Simulation summary

Calculations on Ni5P4 (P63mc) with PBEsol+DMFT at 600 K with a fixed double counting, paramagnetic yield a charge gap of the paramagnetic DMFT solution of 0.0 eV, a ratio of the DMFT effective mass to the band mass of 1.24, a γ_DMFT per f.u. of 8.6 mJ/(mol K²), a largest unscreened (instantaneous) local moment along one axis within DMFT of 1.01 μB and a largest long-time local moment (z component, paramagnetic DMFT) of 0.10 μB.
With PBEsol+DMFT at 600 K with a fixed double counting, paramagnetic, we obtain for tetragonal FeCo₃Al₂ (P4/mmm, tetragonal) a charge gap of the paramagnetic DMFT solution of 0.0 eV, a largest unscreened (instantaneous) local moment along one axis within DMFT of 2.77 μB and a largest long-time local moment (z component, paramagnetic DMFT) of 2.55 μB.
Calculations on LiV2N3 (Cmcm) with r2SCAN+DMFT at 600 K with a fixed double counting, paramagnetic yield a charge gap of the paramagnetic DMFT solution of 0.0 eV, a ratio of the DMFT effective mass to the band mass of 1.28, a γ_DMFT per f.u. of 11.1 mJ/(mol K²), a largest unscreened (instantaneous) local moment along one axis within DMFT of 1.65 μB and a largest long-time local moment (z component, paramagnetic DMFT) of 0.20 μB.
With r2SCAN+DMFT at 600 K with a fixed double counting, paramagnetic, we obtain for cubic CoBe₃ (Fm3̄m, cubic) (double counting: fixed, bands: r2scan, kelvin: 600) a charge gap of the paramagnetic DMFT solution of 0.0 eV, a ratio of the DMFT effective mass to the band mass of 1.25, a γ_DMFT per f.u. of 4.6 mJ/(mol K²), a largest long-time local moment (z component, paramagnetic DMFT) of 0.11 μB and a largest unscreened (instantaneous) local moment along one axis within DMFT of 1.19 μB.